In the lab, Bi2O3 (β (tetragonal)) shows a Young's modulus of 90 GPa (490 nm film on fused quartz, (021) oriented, nanoindentation). When epsilon-bismuth trioxide is calculated with r²SCAN, the shear modulus is 25 GPa and the Young's modulus is 58 GPa. We ran r²SCAN on BaSrMg4BiAs3 [C2/m, No. 12] and found that its magnetic moment is 0.00 μB/atom. We ran r²SCAN on DyLuNi3P3O [P4/nmm, No. 129] and found that its formation energy is -1.52 eV/atom. We ran r²SCAN on MgCd2ZnSb4 [P2_1, No. 4] (temperature: 300) and found that its lattice thermal conductivity along c at 300 K by the Boltzmann equation in r2SCAN is 1.29 W/(m K). We ran r²SCAN on RbB2PO6 [Pna2_1, No. 33] (temperature: 300) and found that its lattice thermal conductivity in its best direction at 300 K by the Boltzmann equation in r2SCAN is 3.07 W/(m K), its mean lattice thermal conductivity with one isotope of each element at 300 K by the Boltzmann equation in r2SCAN is 1.64 W/(m K), its share of the heat-carrying phonons' scattering that is by four-phonon collisions at 300 K by the Boltzmann equation in r2SCAN is 17.2 %, its free path beyond which half of the heat is carried at 300 K by the Boltzmann equation in r2SCAN is 2.6 nm, its lattice thermal conductivity along a at 300 K by the Boltzmann equation in r2SCAN is 1.34 W/(m K) and its lattice thermal conductivity along b at 300 K by the Boltzmann equation in r2SCAN is 0.30 W/(m K). When ordered Cd0.5Zn0.5Sb2 [P4_1, No. 76] (temperature: 600, bands: hse06, carriers: electrons, doping: 19) is calculated with perturbation theory (r2SCAN), the electronic permittivity, as AMSET was given it is 12.7. We ran HSE06 on RaTaNbSe4 [Pbcm, No. 57] and found that its calculated least direct gap is 1.01 eV, its density is 7.56 g/cm³ and its energy above competing phases is 10 meV/atom. We ran HSE06 on KNa2Pb3Mg3In3Se12 [P2/m] and found that its calculated band gap is 1.38 eV. We ran r²SCAN on Ca5In2Sb2P4 [Pbam] and found that its shear modulus is 30 GPa and its Young's modulus is 75 GPa. When K6ScHf2Te6Cl3 [P-31m, No. 162] is calculated with r2SCAN+rVV10, the volume is 30.6 Å³/atom. We ran r²SCAN on AgIn2AlO5 [P-6m2, No. 187] and found that its static dielectric constant is 9.0. We ran r²SCAN on Ag3Cu3V2Te8 [R3m, No. 160] and found that its shear modulus is 13 GPa and its Young's modulus is 33 GPa. We ran HSE06 with spin-orbit coupling where it matters, at 300 K on CsK2P [P6_3mc, No. 186] and found that its density-of-states mass of the holes in HSE06 is 4.37 mₑ. When Be5PtTe6 [P4_2/mmc, No. 131] is calculated with r²SCAN, the density is 5.99 g/cm³, the energy above competing phases is 47 meV/atom and the cohesive energy is 3.62 eV/atom. We ran r²SCAN on Fe2CoRh [Pmma] and found that its calculated band gap is 0.00 eV. We ran optB86b-vdW on Ba13O12 [I4/m] and found that its magnetic moment is 0.00 μB/atom.